First-principles data

r²SCAN run on amorphous InGaZnO4, O atom (bonded to 2 In, 1 Ga and 1 Zn; to 2 In and 2 Ga without the defect; 2.44 Å from the defect) at an O vacancy holding two H (charge 0; as two H on metals; the missing O was bonded to 1 In and 2 Ga; nearest metals Ga at 2.0 Å, Ga at 2.0 Å, In at 2.4 Å, Zn at 2.9 Å and Zn at 3.0 Å) (remark: not checked against measurements; a learned potential made the glass; with the core hole its sign may differ) finished: initial-state oxygen 1s core-electron binding energy minus its mean value in the film without defects = 0.20 eV, initial-state chemical shift of the O 1s XPS binding energy from the same atom's defect-free value = 0.22 eV